According to transition-state theory on HSE06-D3(BJ)//r2SCAN+rVV10, the reaction MoF6 → MoF5* + F* at a full inhibitor layer of trimethoxy(propyl)silane (bound by Si(nPr)(OMe)3 + H* → SiC5H13O2* + CH4O; 2.8 per nm²), less one molecule per cell, on amorphous SiO2 with 4.1×10¹⁴ OH/cm² (1.45 nm² surface unit cell, gas-phase pressure of 10 Pa) (remark: not checked against measurements; a product has no bond to the surface, and might desorb; an unconfirmed saddle; one patch of a glass that a learned potential made; the slab has a lower form; with estimated vibrations) has a log10 of the reverse rate constant in s⁻¹ (400 °C) of -0.6. At the DFT-PBEsol level, In-site vanadium in rhombohedral indium gallium zinc oxide (ZnInGaO4) (space group R3m) (ordered structure, +2 charge state) (remark: its small supercell probably lowers the symmetry) shows an on-site force constant of V (softest direction) of 18.0 eV/Å², an on-site force constant of V (intermediate direction) of 26.8 eV/Å² and an on-site force constant of V (stiffest direction) of 26.8 eV/Å². According to RPBE ΔSCF on r2SCAN+rVV10 geometries, an O atom (bonded to H and C; donating an H bond to O) of intact adsorbed EtCOOH on O-precovered Ru(0001) (0.25 ML, hcp sites, 2×2) (surface concentration Γ = 0.99 nm⁻²) (remark: its lab check passed, but had no case like this) has a core-level O 1s binding energy (from the Fermi level, calibrated to one measured line) of 533.22 eV.